Computed values

[PET-OMat-S (machine-learned potential)] VW₂TiSi₈ (P4/mmm, tetragonal) (remark: without LO-TO splitting): top zone-centre optical mode = 401 cm^-1